Calculated properties

Mg3CdPd6Si2 (R3m, no. 160) by r²SCAN+rVV10 (remark: doubtful: it includes the strain energy of another functional's geometry) -> energy of mixing from Mg2Pd3Si and Cd2Pd3Si in the R-3m structure -3.613 meV/atom
Ca2H3Cl (P-3m1, no. 164) by r2SCAN meta-GGA -> mean electronic relative permittivity 4.198, long-wavelength refractive index (mean over directions) 2.049, birefringence (extraordinary less ordinary index) -0.165